{"formula": "amorphous SiO2 with 4.1 OH per nm²", "case": "etch step (*O)SiF3 + HF(g) + HF(g) → *OH + HF(g) + SiF4(g) (HF breaking the last Si-O back bond, with a second HF as the proton's relay; once the site has reacted with 2 HF), at a site where one Si atom starts bonded to F at 1.57, F at 1.57, F at 1.57, O at 1.59 Å, 1.45 nm² cell", "xc": "r²SCAN+rVV10", "remark": "not checked against measurements; one patch of a glass that a learned potential made; one site of one small amorphous model; the surface is metastable, as it has a lower form", "coadsorption energy of the two molecules before reaction (negative = bound) [eV]": -1.40, "reaction energy from the separated reactants to the separated products [eV]": -0.07, "reaction energy from the separated reactants to the separated products, at the best site found [eV]": -0.13, "reaction energy to the adsorbed products, referenced to the separated reactants, excluding desorption [eV]": -0.81, "total desorption energy of both gaseous products [eV]": 0.74}